O vacancy with added F near the amorphous SiO2/amorphous InGaZnO4 interface (0.8 Å deep in a-InGaZnO4, measured from interface 1) was studied in HISS (remark: one site in one model; a lower structure may be missing; not checked against measurements), where its E_reaction (passivation, F2 reservoir) at EF = E_midgap of amorphous InGaZnO4, negative for exothermic equals -3.66 eV and its defect passivation energy using HF precursor, 1/2 H2 released, mid-gap Fermi level of amorphous InGaZnO4 (negative = energy released) equals -0.62 eV. Within HISS, O-deficient site (V_O) with 2 F added, close to the a-HfO2/a-InGa3Zn2O8 interface (2.5 Å deep in a-InGa3Zn2O8, measured from interface 1) (remark: one site in one model; includes a wider rearrangement of the stack; a lower structure may be missing; not checked against measurements) is found to have an E_reaction (passivation, F2 reservoir) at EF = E_midgap of amorphous InGa3Zn2O8, negative for exothermic of -4.71 eV and a passivation reaction energy using 2 HF as the source and giving off H2 (negative for exothermic), with EF at mid-gap of amorphous InGa3Zn2O8 of 1.37 eV. Within HSE, O vacancy with added F near the amorphous HfO2/amorphous In2O3 interface (5.4 Å deep in a-HfO2, measured from interface 1) (remark: one site in one model; a nearby site is lower; a lower state of another sort isn't counted; a lower structure may be missing; not checked against measurements) is found to have an E_reaction (passivation, F2 reservoir) at EF = E_midgap of amorphous In2O3, negative for exothermic of -3.72 eV and a defect passivation energy using HF precursor, 1/2 H2 released, mid-gap Fermi level of amorphous In2O3 (negative = energy released) of -0.82 eV. O-deficient site (V_O) with 2 F added, close to the a-Al2O3/a-In3GaZn2O8 interface (0.4 Å deep in a-Al2O3, measured from interface 1) was studied in r²SCAN (remark: one site in one model; a lower structure may be missing; not checked against measurements), where its E_reaction (passivation, F2 reservoir) at EF = E_midgap of amorphous In3GaZn2O8, negative for exothermic equals -5.32 eV and its passivation reaction energy using 2 HF as the source and giving off H2 (negative for exothermic), with EF at mid-gap of amorphous In3GaZn2O8 equals 0.32 eV. Within r²SCAN, O vacancy with added F near the amorphous Al2O3/amorphous InGaZn4O7 interface (6.4 Å deep in a-InGaZn4O7, measured from interface 1) (remark: one site in one model; a lower structure may be missing; not checked against measurements) is found to have an E_reaction (passivation, F2 reservoir) at EF = E_midgap of amorphous InGaZn4O7, negative for exothermic of -4.06 eV and a defect passivation energy using HF precursor, 1/2 H2 released, mid-gap Fermi level of amorphous InGaZn4O7 (negative = energy released) of -1.24 eV. Within HSE, N_O with added F near the a-Al2O3/a-InGaZnO4 interface (6.5 Å deep in a-InGaZnO4, measured from interface 1) (remark: one site in one model; includes a wider rearrangement of the stack; an unsure charge correction; its depth differs with its charge; not checked against measurements) is found to have an E_reaction (passivation, F2 reservoir) at EF = E_midgap of amorphous InGaZnO4, negative for exothermic of -3.63 eV and a defect passivation energy using HF precursor, 1/2 H2 released, mid-gap Fermi level of amorphous InGaZnO4 (negative = energy released) of -0.73 eV. Within HSE, a •Si≡O3 center with F added close to the SiO2/4H-SiC{0001} interface (4.6 Å into the amorphous SiO2 from interface 1, the Si face (0001) of 4H-SiC against SiO2) (remark: one site in one model; the site was built around H, so may be tight; a lower structure may be missing; not checked against measurements) is found to have a passivation reaction energy Er w.r.t. F2 molecules, with the Fermi energy at the centre of the 4H-SiC band gap (negative values exothermic) of -5.62 eV and a passivation reaction energy (negative if exothermic) from HF, releasing 1/2 H2 (Fermi level at mid-gap of 4H-SiC) of -2.72 eV. Within HISS, O-deficient site (V_O) with 2 F added, close to the a-HfO2/a-In3GaZn2O8 interface (6.4 Å deep in a-In3GaZn2O8, measured from interface 1) (remark: one site in one model; a lower structure may be missing; not checked against measurements) is found to have an E_reaction (passivation, F2 reservoir) at EF = E_midgap of amorphous In3GaZn2O8, negative for exothermic of -3.68 eV and a passivation reaction energy using 2 HF as the source and giving off H2 (negative for exothermic), with EF at mid-gap of amorphous In3GaZn2O8 of 2.41 eV.